Crystal	Space group	Case	Functional	Result
c-Si	-	point defect Fe_i	DFT-HSE06	nearest-neighbor Fe-Si distance (charge state +1) 2.41 Å; nearest-neighbor Fe-Si distance (charge state 0) 2.36 Å
GeSi3	P-4m2, tetragonal	point defect Fe_Si, ordered alloy, host site 2g (neighbors: 2 × Si, 2 × Ge, ⟨d⟩ = 2.38 Å)	DFT-HSE06	nearest-neighbor Fe-Si distance (charge state 0) 2.38 Å; magnitude of the Fe displacement from its lattice site for defect charge 0 0.04 Å; nearest-neighbor Fe-Si distance (charge state -1) 2.39 Å; magnitude of the Fe displacement from its lattice site for defect charge -1 0.02 Å
β-MoSi2	P6222, hexagonal	point defect Fe_i	DD-RSH-CAM	nearest-neighbor Fe-Si distance (charge state 0) 2.07 Å; nearest-neighbor Fe-Si distance (charge state -1) 2.04 Å